Simulation summary

monoclinic In$_6$Se$_7$ (space group P2$_1$/m) / PET-OMAD-S (machine-learned potential) / Voigt–Reuss–Hill shear modulus 16.85 GPa / E$_{Hill}$ 43.97 GPa / Poisson's ratio (Voigt–Reuss–Hill average) 0.304 / longitudinal wave speed c$_L$ in a polycrystal 3.092 km/s / transverse elastic wave velocity in the polycrystal 1.640 km/s / Debye temperature Θ$_D$ from the average sound velocity 185.8 K
tetragonal Pb$_3$ZrHf$_2$O$_9$ (space group P4/mmm), under an applied pressure of 10 GPa / HSE06@PBE / calculated bandgap 3.48 eV
monoclinic ZrTaSi$_2$ (space group Pm) / MACE-MPA-0 (machine-learned potential) / frequency of the lowest Γ-point optical mode (negative values denote imaginary frequencies) 69.25 cm⁻¹
Ru4GeSi (space group P-6m2) / DFT-r2SCAN / net magnetic moment μ 0.44 μB/atom